crystal  symmetry  system  theory  remark  result  observed
GaAlSb2  Pmm2  neutral Al-site vacancy (VAl) (site 1 of 3), 24-atom host supercell, chemical potentials taken from the elemental phases  r2SCAN+rVV10  doubtful: it includes the strain energy of another functional's geometry  formation energy E_f 2.68 eV  -
NbW6Mo  P4/mmm  neutral Mo-on-W antisite (site 3 of 3), 32-atom cell, from the pure elements  r2SCAN+D3(BJ)+SOC  -  formation energy E_f -0.03 eV  -
CuAl6  C2/m  -  r2SCAN  -  D(E) averaged from about 0.4 eV below to about 0.4 eV above EF 0.344 states/eV per atom  -
VWMoRu  F-43m  neutral Mo vacancy, 32-atom cell, from the pure elements  r2SCAN  -  formation energy E_f 2.23 eV  -
FeRuP2  C2  -  RPA@r2SCAN  doubtful: it includes the strain energy of another functional's geometry  alloy formation enthalpy from the Immm parent compounds RuP and FeP 24.48 meV atom⁻¹  -
rhombohedral neodymium oxyfluoride(0001) slab  -  13.0 Å slab  r2SCAN  doubtful: the cell isn't fully relaxed  ionization potential (IP) 5.00 eV  -
LaAlGe  P63/mmc  neutral La vacancy (site 2 of 2), 48-atom cell  HSE06  -  D(E) averaged from about 0.4 eV below to about 0.4 eV above EF 0.222 states/eV per atom  -
Y2Pd2In  P4/mbm  (100) surface, 15.3 Å film  HISS  doubtful: it includes the strain energy of another functional's geometry  surface energy 1.40 J/m²  -
Y3Sc2InN6  P2/m  neutral In antisite on the Sc site (InSc), 24-atom host supercell, chemical potentials taken from the elemental phases  MS2  doubtful: it includes the strain energy of another functional's geometry  formation energy E_f 4.24 eV  -
BaMgO2(010) slab  Pnma  5.2 Å slab  PBEsol  -  ionization potential (IP) 3.77 eV  -
WFe2Al  P4/mmm  -  r2SCAN  -  average volume per atom 12.2 Å³/atom  -
magnesium orthosilicate(010) slab  Fddd  4.7 Å slab  HSE06  -  calculated Eg^dir 5.233 eV  bulk Mg2SiO4 (forsterite, Pnma): optical gap = 7.5 eV (single crystal, onset of absorption, possibly excitonic, band gap may be higher, optical transmission)
SnPb5SeTe2S3  Pm  -  HSE06  -  enthalpy of formation -0.46 eV atom⁻¹  -
ZnTe  F-43m  Re substituting for Zn, 1 in 16  PBEsol  -  net spin magnetization integrated over the cell 1 μ_B; maximum local spin moment 0.468 μ_B  -
Tl2InN3O6  C2  -  vdW-DF  -  electron effective mass m* 1.26 m0  -
ScInAlN3  P2/m  neutral In vacancy (site 2 of 2), 48-atom cell  r2SCAN  -  maximum local spin moment 0.101 μ_B  -
CaCo4In6(001) slab  I-42m  4.8 Å slab  HISS  -  calculated bandgap energy 0.00 eV  -
Fe3As  P63/mmc  (0001) surface, 6.3 Å film  HSE03  -  magnetic moment per atom 2.29 μ_B/atom  -
TiW2  I4/mmm  (101) surface, 11.9 Å film  r2SCAN  -  average nearest-neighbor distance ⟨dNN⟩ 2.640 Å; z_max − z_min of the slab's atomic positions 10.54 Å; shortest nearest-neighbor distance 2.481 Å  -
PdAu6In2  C2/m  -  PBEsol  -  enthalpy of formation -0.19 eV atom⁻¹  -
Sc4Sb2AsTe  P2/m  As-site Bi (BiAs), 1 of 4 replaced  HSE06  -  D(E) averaged from about 0.4 eV below to about 0.4 eV above EF 0.269 states/eV per atom  -
NiAgIn2(010) slab  Imm2  10.8 Å slab  r2SCAN+rVV10  -  WF 4.34 eV  -
C3Se2Cl4  P21/m  neutral C-site vacancy (VC) (next to 2 C), 36 atoms/cell  LDA  -  net spin magnetization integrated over the cell 0.000 μ_B; maximum local spin moment 0.000 μ_B  -
Nb4AuAlC2  P-6m2  -  HSE06  doubtful: it includes the strain energy of another functional's geometry  enthalpy of formation -0.60 eV atom⁻¹  -